DFT results

* Nb₂Cu, slab model of the (001) surface, approx. thickness 9 Å, Zr instead of the outermost Nb: HSE06 N(E) within ~0.2 eV of EF 0.728 states/eV per atom
* rhombohedral Hf₂GaC (space group R3m): LAK N(E) within ~0.4 eV of EF 0.271 states/eV per atom
* trigonal La₂Cu₆P₃ (space group P31m): HSE12 N(E) within ~0.4 eV of EF 0.331 states/eV per atom
* InAl3P2As2 (space group P-4m2), neutral Al vacancy (next to 4 P), 32-atom cell: r2SCAN (remark: doubtful) total spin magnetic moment of the cell 0.155 Bohr magnetons, largest local spin magnetic moment μ_spin 0.027 Bohr magnetons